{"formula": "Rh₂Sb", "sg": "No. 225", "xc": "DFT (r2SCAN)", "elastic constant C44 [GPa]": 51.05, "Poisson's ratio (Hill average)": 0.355, "longitudinal speed of sound in a polycrystal [km/s]": 4.999, "transverse speed of sound in a polycrystal [km/s]": 2.369, "elastic Debye temperature [K]": 303.1}
{"formula": "TlGaPAs", "sg": "P3m1", "xc": "PET-OMat-S (machine-learned potential)", "elastic constant C44 [GPa]": 23.23}
{"formula": "AlC₃W₄", "sg": "No. 194", "xc": "MACE-MPA-0 (machine-learned potential)", "elastic constant C44 [GPa]": 125.7, "Poisson's ratio (Hill average)": 0.329, "longitudinal speed of sound in a polycrystal [km/s]": 5.410, "transverse speed of sound in a polycrystal [km/s]": 2.734, "elastic Debye temperature [K]": 401.6}
{"formula": "PbSnTe₂", "sg": "No. 166", "xc": "PET-OMat-S (machine-learned potential)", "elastic constant C44 [GPa]": 34.21}
{"formula": "ordered Ga₀.₈In₀.₂N", "sg": "No. 166", "xc": "PET-OMat-S (machine-learned potential)", "elastic constant C44 [GPa]": 106.0, "Poisson's ratio (Hill average)": 0.242, "longitudinal speed of sound in a polycrystal [km/s]": 6.842, "transverse speed of sound in a polycrystal [km/s]": 3.993, "elastic Debye temperature [K]": 603.5}
{"formula": "MoS₄Sn", "sg": "No. 187", "xc": "vdW-DF-C09", "elastic constant C44 [GPa]": 9.03}
{"formula": "HfZrNbN3", "sg": "P3m1", "xc": "PET-MAD-S 1.6 (machine-learned potential)", "elastic constant C44 [GPa]": 165.5, "Poisson's ratio (Hill average)": 0.282, "longitudinal speed of sound in a polycrystal [km/s]": 6.202, "transverse speed of sound in a polycrystal [km/s]": 3.418, "elastic Debye temperature [K]": 501.5}